Computed values

reduced-density amorphous InGaZnO4 (ρ = 5.24 g cm⁻³), 24 In atoms, non-defective cell, melt-quench realization 3 | LAK on r²SCAN geometries (remark: such values missed their lab check, which had only other elements; a learned potential made the glass) | average magnitude of the ¹¹⁵In quadrupole coupling constant C_Q over all In atoms 223 MHz | mean absolute ¹¹⁵In quadrupolar coupling constant C_Q over the 15 sites coordinated by 5 O atoms 241 MHz | mean absolute ¹¹⁵In quadrupolar coupling constant C_Q over the 7 sites coordinated by 6 O atoms 176 MHz